Calculated properties

With PBE+D3(BJ), we obtain for ordered SnW0.5Mo0.5S4 in Pmm2 (uniaxial strain ε = -3% along [100]) a mean atomic volume of 19.4 Å3/atom.
Calculations on ordered PbSe0.5Te0.5 in R-3m (ε_biax = +1% in the (0001) plane, all other strains zero) with DFT (r2SCAN) yield an E(ε) − E(0) of 1.982 meV per atom and an average in-plane normal stress (+ tensile, − compressive) of 1.003 GPa.